Formula  Symmetry  Theory  Result
CsLi₂As  Pmmn  HSE06  calculated band gap 1.42 eV
BC₂N  R3m  r²SCAN  volume 5.8 Å³/atom
Sc2TcH2  I4/mmm  r²SCAN  formation energy -0.38 eV/atom
NaLi₅Sb₂  P-4m2  r²SCAN  formation energy -0.66 eV/atom